Task: estimate the PBEsol result for monoclinic In2AlGa5As8 [Cm].
Answer: ΔE_mix vs. Amm2 InGa3As4 and Amm2 InAl3As4 0.821 meV/atom